Computed values

B31 manganese phosphide
functional: r2SCAN meta-GGA
EFG V$_{zz}$ (Mn): 3.41 ×10²¹ V/m²
quadrupole asymmetry parameter for manganese: 0.56
magnitude of the Mn quadrupole coupling constant: 27.2 MHz
frequency of the uppermost Mn NQR line: 7.74 MHz
EFG V$_{zz}$ (P): -4.31 ×10²¹ V/m²
quadrupole asymmetry parameter for phosphorus: 0.85

AgC$_{2}$N$_{2}$Na (C2/c)
functional: r2SCAN meta-GGA
EFG V$_{zz}$ (C): -6.43 ×10²¹ V/m²
quadrupole asymmetry parameter for carbon: 0.00
EFG V$_{zz}$ (N): -7.68 ×10²¹ V/m²
quadrupole asymmetry parameter for nitrogen: 0.01
magnitude of the N quadrupole coupling constant: 3.80 MHz
frequency of the uppermost N NQR line: 2.86 MHz

Co$_{6}$NiRh (Amm2)
functional: r2SCAN meta-GGA
EFG V$_{zz}$ (Ni): -1.00 ×10²¹ V/m²
quadrupole asymmetry parameter for nickel: 0.53
magnitude of the Ni quadrupole coupling constant: 3.92 MHz
frequency of the uppermost Ni NQR line: 2.05 MHz
EFG V$_{zz}$ (Rh): 1.95 ×10²¹ V/m²
quadrupole asymmetry parameter for rhodium: 0.45

C4H12CuN2O4 (P21/c)
functional: r2SCAN+rVV10
EFG V$_{zz}$ (N): -4.14 ×10²¹ V/m²
quadrupole asymmetry parameter for nitrogen: 0.19
magnitude of the N quadrupole coupling constant: 2.04 MHz
frequency of the uppermost N NQR line: 1.63 MHz
EFG V$_{zz}$ (Cu): 5.81 ×10²¹ V/m²
quadrupole asymmetry parameter for copper: 0.70

PaRhS$_{3}$Tl (Cmcm)
functional: r2SCAN meta-GGA
EFG V$_{zz}$ (Tl): -4.33 ×10²¹ V/m²
quadrupole asymmetry parameter for thallium: 0.45
EFG V$_{zz}$ (Rh): -12.6 ×10²¹ V/m²
quadrupole asymmetry parameter for rhodium: 0.78

Ag$_{4}$Ga$_{2}$Mg$_{2}$Zn (C2/m)
functional: r2SCAN meta-GGA
EFG V$_{zz}$ (Mg): -0.25 ×10²¹ V/m²
quadrupole asymmetry parameter for magnesium: 0.21
magnitude of the Mg quadrupole coupling constant: 1.21 MHz
frequency of the uppermost Mg NQR line: 0.359 MHz
EFG V$_{zz}$ (Zn): -4.08 ×10²¹ V/m²
quadrupole asymmetry parameter for zinc: 0.14

Co2PtSi2 (P4/mbm)
functional: r2SCAN meta-GGA
EFG V$_{zz}$ (Co): -2.51 ×10²¹ V/m²
quadrupole asymmetry parameter for cobalt: 0.76
magnitude of the Co quadrupole coupling constant: 25.5 MHz
frequency of the uppermost Co NQR line: 5.13 MHz
EFG V$_{zz}$ (Si): 1.69 ×10²¹ V/m²
quadrupole asymmetry parameter for silicon: 0.87

K$_{4}$NpS$_{8}$Y$_{3}$ (R-3m)
functional: r2SCAN+rVV10
EFG V$_{zz}$ (Y): 2.10 ×10²¹ V/m²
quadrupole asymmetry parameter for yttrium: 0.14